Task: estimate the r²SCAN result for C substituting for B in cubic boron nitride (F-43m) (charge state +1) (remark: such values missed their lab check).
Answer: mean initial-state N 1s binding energy shift of 4 atoms at 1.5 Å from the defect centre, relative to the pristine crystal 1.93 eV

Q: What does r²SCAN give for Mg substituting for Ga next to H in an interstitial position in hexagonal gallium nitride (charge state 0) (remark: such values missed their lab check)?
A: The initial-state N 1s BE shift vs. pristine bulk (one atom, 0.6 Å from defect center) is 0.72 eV, the mean N 1s BE shift vs. defect-free bulk in the initial-state approximation (2 atoms 3.0 Å from the defect centre, lower-valued of 2 groups at this distance) is -0.72 eV, the N 1s BE shift vs. defect-free bulk in the initial-state approximation (single atom 3.0 Å from the defect centre, higher-valued of 2 environments at this distance) is -0.67 eV and the mean initial-state N 1s binding energy shift of 4 atoms at 3.4 Å from the defect centre, relative to the pristine crystal is 0.14 eV.

Q: What does r²SCAN give for As substituting for Si in β-silicon nitride (charge state +1) (remark: such values missed their lab check)?
A: The initial-state N 1s ΔBE referenced to the defect-free host (1 atom, distance to defect center 1.8 Å, algebraic minimum over 2 nonequivalent sites at that distance) is 1.49 eV, the nitrogen 1s initial-state chemical shift in binding energy, referenced to the perfect lattice and averaged over the 3 atoms in the higher-valued of 2 distinct sets lying 1.8 Å from the centre of the defect is 1.57 eV, the initial-state N 1s BE shift vs. pristine bulk (one atom, 3.1 Å from defect center) is 0.61 eV, the initial-state N 1s BE shift vs. pristine bulk (one atom, 3.3 Å from defect center) is 0.59 eV and the initial-state N 1s BE shift vs. pristine bulk (one atom, 3.4 Å from defect center) is 0.54 eV.

Q: What does r²SCAN give for O substituting for N next to Si substituting for Al in wurtzite aluminum nitride (charge state 0) (remark: such values missed their lab check)?
A: The initial-state N 1s BE shift vs. pristine bulk (one atom, 2.6 Å from defect center) is 0.50 eV, the initial-state N 1s BE shift vs. pristine bulk (one atom, 2.7 Å from defect center) is 0.48 eV, the initial-state N 1s BE shift vs. pristine bulk (one atom, 2.8 Å from defect center) is 0.23 eV, the mean initial-state N 1s binding energy shift of 2 atoms at 3.5 Å from the defect centre, relative to the pristine crystal is -0.21 eV, the initial-state N 1s BE shift vs. pristine bulk (one atom, 3.6 Å from defect center) is -0.34 eV and the initial-state N 1s BE shift vs. pristine bulk (one atom, 3.7 Å from defect center) is -0.34 eV.